First-principles data

formula; space group; system; method; remark; result
beta-BiFeO3; Pnma; (100) surface; band alignment (HSE06, as a correction to r2SCAN+U+rVV10); about 0.4 eV less on a face of like energy; "barrier for holes from CdTe by HSE06 at the most stable face 0.65 eV; limiting barrier from CdTe by HSE06 0.65 eV"
MgSeO4 (magnesium selenate); #63; (1 1 2) surface; band alignment (HSE06, as a correction to r2SCAN+rVV10); about 0.3 eV less on a face of like energy; barrier for holes from CdTe by HSE06 at the most stable face 3.81 eV